Simulation summary

crystal & symmetry & system & theory & remark & result \\
\hline
BaAg$_{2}$InSe$_{4}$ & I$\bar{4}$2m, #121 & neutral selenium vacancy defect (VSe), 32 atoms per supercell & optB88-vdW & - & near-Fermi-level density of states (DOS, window half-width ≈ 0.4 eV) 0.222 states/eV per atom \\
Cr$_{2}$ZrS$_{4}$ & C2/m, #12 & - & HSE06 hybrid DFT & - & near-Fermi-level density of states (DOS, window half-width ≈ 0.2 eV) 0.257 states/eV per atom; spin polarisation near the Fermi level 35.11 %; maximum spin magnetic moment on a single atom 3.001 Bohr magnetons \\
Sn3Pt2S8Se2 & P3m1 & neutral S vacancy (site 4 of 8), 60-atom cell & r2SCAN+D3(BJ) & - & average displacement of first-nearest-neighbor atoms away from the defect site 0.034 Å; largest displacement magnitude among host-lattice atoms 0.096 Å \\
Ti$_{2}$Ru$_{3}$Ni$_{2}$Al$_{3}$ & P4mm, #99 & - & HSE06 hybrid DFT & - & computed band gap E$_{g}$ 0.00 eV \\
Ta2Si & I4/mcm & - & r2SCAN meta-GGA & - & near-Fermi-level density of states (DOS, window half-width ≈ 0.4 eV) 0.538 states/eV per atom \\
Fe4Pt5Ni & P4/mmm & - & PBEsol+DMFT & - & highest long-lived on-site d-electron moment in the paramagnetic (PM) phase 2.568 Bohr magnetons; largest instantaneous d-shell magnetic moment 2.812 Bohr magnetons \\
Mg$_{3}$RhAg$_{2}$ & P4/mmm, #123 & magnesium-site gold (AuMg) (13-fold site), 1 in every 12 substituted & r2SCAN meta-GGA & - & cell parameter a 3.172 Å; c-axis length 10.06 Å; average of the 13 shortest interatomic distances from the doping site 2.929 Å; atomic volume change ΔΩ/Ω$_{0}$ -0.081 % \\
RbSr$_{2}$BiO$_{5}$ & Immm, #71 & (100) face, d$_{slab}$ = 4.2 Å & r2SCAN meta-GGA & - & computed direct band gap 1.810 eV \\
La2IrAu3Ga4 & P-4m2 & neutral Au vacancy (5-fold site), 30-atom cell, from the pure elements & r2SCAN+rVV10 & - & formation energy E$_{f}$ 1.91 eV \\
Mn$_{2}$ZnC & P6$_{3}$/mmc, #194 & neutral zinc vacancy defect (VZn), 32-atom simulation cell, with respect to the elemental phases & DFT (PBEsol) & - & formation energy E$_{f}$ 2.31 eV \\
Cu$_{2}$ZrTe$_{3}$ & C2/m, #12 & tellurium-site bismuth (BiTe) (next to 2 Cu and 2 Zr), 1 in every 12 substituted & r2SCAN meta-GGA & - & near-Fermi-level density of states (DOS, window half-width ≈ 0.4 eV) 0.247 states/eV per atom \\
YScPd$_{2}$ & Fm$\bar{3}$m, #225 & - & DFT (PBEsol) & - & minimum optical phonon frequency ω$_{min}$ at the Γ point (imaginary modes negative) 70.08 cm-1 \\
Cd6S5Se & P31m & neutral Cd vacancy (site 2 of 3), 36-atom cell & WC & doubtful: the moment doesn't fit the electron count, so bands are partly filled on this k-mesh & net spin magnetization integrated over the cell 1.028 Bohr magnetons; maximum spin magnetic moment on a single atom 0.191 Bohr magnetons \\
WMoS$_{3}$Te & R3m, #160 & neutral tellurium-on-molybdenum antisite defect (TeMo), 54 atoms per supercell & r2SCAN+D3(BJ) & - & net spin magnetization integrated over the cell 2 Bohr magnetons; maximum spin magnetic moment on a single atom 0.200 Bohr magnetons \\
La$_{2}$Ir$_{3}$PtSn$_{4}$ & P$\bar{4}$m2, #115 & - & DFT (PBEsol) & - & near-Fermi-level density of states (DOS, window half-width ≈ 0.4 eV) 0.654 states/eV per atom \\
Cd$_{2}$Hg$_{2}$STe$_{3}$ & Pmm2, #25 & - & r2SCAN meta-GGA & - & cell parameter a 4.545 Å; unit cell dimension b 4.548 Å; c-axis length 12.67 Å \\
NaAgGaBO4 & I-4 & - & DFT (PBEsol) & - & elastic-constant Debye temperature T$_{D}$ 451.3 K \\
K4InBr5 & I4/m & (001) surface, 9.8 Å film & HSE06 hybrid DFT & - & IP 5.53 eV \\
Fe$_{5}$CoGe$_{6}$ & P2/m, #10 & - & HISS & - & near-Fermi-level density of states (DOS, window half-width ≈ 0.4 eV) 0.242 states/eV per atom; spin polarisation near the Fermi level 1.05 %; maximum spin magnetic moment on a single atom 2.851 Bohr magnetons \\
Ba2CaReO6 & Fm-3m & - & vdW-DF-cx & - & near-Fermi-level density of states (DOS, window half-width ≈ 0.4 eV) 0.462 states/eV per atom \\
MgLi$_{2}$SiSe$_{2}$S$_{2}$ & C2, #5 & - & optB88-vdW & - & harmonic mean of the directional hole effective masses 1.391 m₀; Hill shear modulus 17.50 GPa; Young's modulus (Voigt–Reuss–Hill average) 45.98 GPa; highest Gamma-point phonon wavenumber of the calculated cell 498.9 cm-1; energy of mixing ΔE$_{mix}$ (reference states: MgLi$_{2}$SiS$_{4}$ and MgLi$_{2}$SiSe$_{4}$, both in space group I$\bar{4}$2m) 1.948 meV/atom; Poisson's ratio (Hill) 0.314 \\
PtAu$_{3}$ & Pmm2, #25 & neutral gold vacancy defect (VAu) (site 1 of 3), 32 atoms per supercell & r2SCAN meta-GGA & - & near-Fermi-level density of states (DOS, window half-width ≈ 0.4 eV) 0.417 states/eV per atom \\
Cd$_{3}$ZnS$_{3}$Te & Cm, #8 & (010) face, d$_{slab}$ = 8.3 Å & HSE06 hybrid DFT & - & surface energy σ 0.21 J/m² \\
Ag₂HgSnTe₄ & I4̄2m & Cd_Hg, 1 in 4 & HSE06 hybrid DFT & doubtful: it includes the strain energy of another functional's geometry & energy of substitution -0.63 eV \\